DFT results

* ordered CuIn0.75Ga0.25O2 [P-3m1, trigonal], +0.75% biaxial strain parallel to (0001): DFT-PBEsol computed band gap 0.36 eV